- NaFeO2 (space group I-42d): r²SCAN+U energy gain of the FM state over the most stable alternative spin configuration -281 meV per magnetic atom
- Hf3Co2Si3 (space group Cmcm): DFT-r2SCAN formation energy per atom -0.82 eV/atom